Calculated properties

Q: What does DFT-PBEsol give for a tin atom occupying an indium lattice site in InPt$_{2}$Pu$_{2}$ in P4/mbm (on 1 of 6 sublattice sites) (remark: not the ground state)?
A: The length of lattice vector a is 7.554 Å, the unit cell dimension c is 3.772 Å, the ⟨d$_{NN}$⟩ (dopant site, 4-fold coordination) is 2.968 Å and the ΔV$_{atom}$/V$_{atom}$ is -0.048 %.